Calculated properties

* the reaction Rh(CH2CHCH2)(CO)2* → Rh(CO)2* + CH2CHCH2* on Rh(111) precovered with 6.0 NH per nm², 1.01 nm² cell: rev-vdW-DF2 (remark: the barrier may be too high, as the path starts above the reactants' lowest state; the layer rearranges into a higher form than its reference, and a lower one may exist; DFT didn't follow the whole path) length of the breaking Rh-C bond in the transition state 2.20 angstrom, magnitude of the imaginary vibrational wavenumber at the saddle point, slab kept rigid 82 cm-1, Bader charge on the adsorbate in the transition state (net) -0.55 e, ZPE correction to the forward barrier -0.05 eV